{"compound": "θ-Al2O3", "space_group": "C2/m", "system": "-1.5% uniaxial strain along [010], other dimensions held", "experiment": "unstrained Al2O3 (α (sapphire), R-3c): band gap = 8.8 eV", "method": "M05-2X", "calculated direct gap Eg,dir [eV]": 10.73}
{"compound": "Pb2AlNbO6", "space_group": "P4/mmm", "method": "HSE06 hybrid DFT", "calculated direct gap Eg,dir [eV]": 1.812}
{"compound": "InSbS3", "space_group": "C2/m", "system": "+1% biaxial strain in the (100) plane", "method": "r2SCAN+rVV10", "calculated direct gap Eg,dir [eV]": 1.423}
{"compound": "Cd2Zn2S3Se", "space_group": "Pmm2", "method": "HSE06 hybrid DFT", "calculated direct gap Eg,dir [eV]": 2.249}